Simulation summary

Task: estimate the HSE06 + spin-orbit coupling result for p-type transport in antiperovskite Sr3SbN in #221.
Answer: peak relaxation-time-normalized power factor at 300 K with S at least 100 μV K⁻¹ in absolute value 3.7 ×10¹⁰ W/(m K² s), peak relaxation-time-normalized power factor at 600 K with S at least 100 μV K⁻¹ in absolute value 13 ×10¹⁰ W/(m K² s) and peak relaxation-time-normalized power factor at 900 K with S at least 100 μV K⁻¹ in absolute value 30 ×10¹⁰ W/(m K² s)

Task: estimate the r2SCAN + spin-orbit coupling result for electron transport in Ba2WO3F4 in #9.
Answer: maximum PF/τ at 300 K 16 ×10¹⁰ W/(m K² s), maximum PF/τ at 600 K 24 ×10¹⁰ W/(m K² s) and maximum PF/τ at 900 K 31 ×10¹⁰ W/(m K² s)

Task: estimate the HSE06 + spin-orbit coupling result for p-type transport in TeS2O8 in #12.
Answer: maximum PF/τ at 300 K 15 ×10¹⁰ W/(m K² s), maximum PF/τ at 600 K 15 ×10¹⁰ W/(m K² s) and maximum PF/τ at 900 K 12 ×10¹⁰ W/(m K² s)

Q: What does r2SCAN + spin-orbit coupling give for electrons in RbBiSiS4 in P21/c?
A: The maximum PF/τ at 300 K is 4.7 ×10¹⁰ W/(m K² s), the maximum PF/τ at 600 K is 9.0 ×10¹⁰ W/(m K² s) and the maximum PF/τ at 900 K is 11 ×10¹⁰ W/(m K² s).

Task: estimate the HSE06 + spin-orbit coupling result for electron transport in zinc-blende beryllium oxide.
Answer: maximum PF/τ at 300 K 9.0 ×10¹⁰ W/(m K² s), maximum PF/τ at 600 K 25 ×10¹⁰ W/(m K² s) and maximum PF/τ at 900 K 46 ×10¹⁰ W/(m K² s)

Task: estimate the HSE06 + spin-orbit coupling result for electrons in LiLaO2 in P21/c.
Answer: maximum PF/τ at 300 K 8.9 ×10¹⁰ W/(m K² s), maximum PF/τ at 600 K 24 ×10¹⁰ W/(m K² s) and maximum PF/τ at 900 K 38 ×10¹⁰ W/(m K² s)

Q: What does r2SCAN + spin-orbit coupling give for p-type transport in ZnPSeS2 in #12?
A: The maximum PF/τ at 300 K is 14 ×10¹⁰ W/(m K² s), the maximum PF/τ at 600 K is 27 ×10¹⁰ W/(m K² s) and the maximum PF/τ at 900 K is 37 ×10¹⁰ W/(m K² s).

Task: estimate the r2SCAN + spin-orbit coupling result for p-type transport in Sm2O2(CN2) in #164.
Answer: maximum PF/τ at 300 K 18 ×10¹⁰ W/(m K² s), maximum PF/τ at 600 K 42 ×10¹⁰ W/(m K² s) and maximum PF/τ at 900 K 54 ×10¹⁰ W/(m K² s)

Q: What does r2SCAN + spin-orbit coupling give for p-type transport in magnesium germanium phosphide in #122?
A: The maximum PF/τ at 300 K is 14 ×10¹⁰ W/(m K² s), the maximum PF/τ at 600 K is 41 ×10¹⁰ W/(m K² s) and the maximum PF/τ at 900 K is 63 ×10¹⁰ W/(m K² s).

Task: estimate the r2SCAN + spin-orbit coupling result for p-type transport in Cs2RbBiF6 in #225.
Answer: maximum PF/τ at 300 K 15 ×10¹⁰ W/(m K² s), maximum PF/τ at 600 K 17 ×10¹⁰ W/(m K² s) and maximum PF/τ at 900 K 14 ×10¹⁰ W/(m K² s)

Task: estimate the r2SCAN + spin-orbit coupling result for electron transport in sodalite-type Cd4Al6O12S.
Answer: maximum PF/τ at 300 K 2.6 ×10¹⁰ W/(m K² s), maximum PF/τ at 600 K 7.1 ×10¹⁰ W/(m K² s) and maximum PF/τ at 900 K 13 ×10¹⁰ W/(m K² s)

Task: estimate the r2SCAN + spin-orbit coupling result for electrons in K2H7P3O9 in P-1.
Answer: maximum PF/τ at 300 K 8.1 ×10¹⁰ W/(m K² s), maximum PF/τ at 600 K 8.6 ×10¹⁰ W/(m K² s) and maximum PF/τ at 900 K 8.8 ×10¹⁰ W/(m K² s)

Task: estimate the r2SCAN + spin-orbit coupling result for p-type transport in RuAsP in #31 (remark: The undoped crystal's own electrons and holes change the coefficient by 10 μV/K or more up to 10¹⁸ per cm³ at 600 K and up to 10¹⁹ at 900 K, and the second set's often at heavier doping and lower temperature too. Those values hang on the gap, and on giving electrons and holes the same relaxation time. r2SCAN usually makes a gap too narrow. HSE06 gives these bands a gap of 0.98 eV).
Answer: maximum PF/τ at 300 K 30 ×10¹⁰ W/(m K² s), maximum PF/τ at 600 K 84 ×10¹⁰ W/(m K² s) and maximum PF/τ at 900 K 120 ×10¹⁰ W/(m K² s)

Task: estimate the HSE06 + spin-orbit coupling result for p-type transport in Ca2BN2H in #62.
Answer: maximum PF/τ at 300 K 12 ×10¹⁰ W/(m K² s), maximum PF/τ at 600 K 26 ×10¹⁰ W/(m K² s) and maximum PF/τ at 900 K 35 ×10¹⁰ W/(m K² s)

Q: What does r2SCAN + spin-orbit coupling give for electrons in BiGaTeO6 in P312?
A: The peak relaxation-time-normalized power factor at 300 K with S at least 100 μV K⁻¹ in absolute value is 5.0 ×10¹⁰ W/(m K² s).

Q: What does HSE06 + spin-orbit coupling give for p-type transport in BiGaZrO5 in #15?
A: The peak relaxation-time-normalized power factor at 300 K with S at least 100 μV K⁻¹ in absolute value is 5.2 ×10¹⁰ W/(m K² s).

Task: estimate the r2SCAN + spin-orbit coupling result for holes in CaMgSi2O6 in C2/c (remark: The holes are so heavy that they may hop rather than move in bands, which the calculation assumes).
Answer: maximum PF/τ at 300 K 12 ×10¹⁰ W/(m K² s), maximum PF/τ at 600 K 14 ×10¹⁰ W/(m K² s) and maximum PF/τ at 900 K 14 ×10¹⁰ W/(m K² s)

Task: estimate the HSE06 + spin-orbit coupling result for p-type transport in LaBiOSe2 in #129.
Answer: maximum PF/τ at 300 K 19 ×10¹⁰ W/(m K² s), maximum PF/τ at 600 K 47 ×10¹⁰ W/(m K² s) and maximum PF/τ at 900 K 78 ×10¹⁰ W/(m K² s)

Q: What does HSE06 + spin-orbit coupling give for p-type transport in Ba5Bi2O2 in #123?
A: The maximum PF/τ at 300 K is 2.4 ×10¹⁰ W/(m K² s), the maximum PF/τ at 600 K is 8.0 ×10¹⁰ W/(m K² s) and the maximum PF/τ at 900 K is 14 ×10¹⁰ W/(m K² s).

Task: estimate the HSE06 + spin-orbit coupling result for p-type transport in ZnTaO3 in #2.
Answer: maximum PF/τ at 300 K 13 ×10¹⁰ W/(m K² s), maximum PF/τ at 600 K 33 ×10¹⁰ W/(m K² s) and maximum PF/τ at 900 K 49 ×10¹⁰ W/(m K² s)

Q: What does HSE06 + spin-orbit coupling give for electron transport in InAlSb2 in #122?
A: The peak relaxation-time-normalized power factor at 300 K with S at least 100 μV K⁻¹ in absolute value is 13 ×10¹⁰ W/(m K² s) and the peak relaxation-time-normalized power factor at 600 K with S at least 100 μV K⁻¹ in absolute value is 48 ×10¹⁰ W/(m K² s).

Task: estimate the r2SCAN + spin-orbit coupling result for holes in BaCaGeS4 in P21/m.
Answer: maximum PF/τ at 300 K 11 ×10¹⁰ W/(m K² s), maximum PF/τ at 600 K 20 ×10¹⁰ W/(m K² s) and maximum PF/τ at 900 K 28 ×10¹⁰ W/(m K² s)

Q: What does HSE06 + spin-orbit coupling give for p-type transport in Sn5SeS4 in #12?
A: The maximum PF/τ at 300 K is 13 ×10¹⁰ W/(m K² s), the maximum PF/τ at 600 K is 32 ×10¹⁰ W/(m K² s) and the maximum PF/τ at 900 K is 63 ×10¹⁰ W/(m K² s).

Q: What does HSE06 + spin-orbit coupling give for p-type transport in delafossite-type copper tantalum nitride?
A: The peak relaxation-time-normalized power factor at 300 K with S at least 100 μV K⁻¹ in absolute value is 42 ×10¹⁰ W/(m K² s).